First-principles data

Mn3Se4Te2 (space group P3m1)
functional: rVV10
lattice constant a: 3.673 Å
lattice constant c: 17.68 Å

Zr2MoRh (space group P4/mmm), Pb_Mo, substituted fraction x = 1/8
functional: DFT-r2SCAN
lattice constant a: 3.322 Å
lattice constant c: 6.641 Å
mean distance from the doped site to its 8 nearest neighbours: 2.979 Å
change in volume per atom: 1.463 %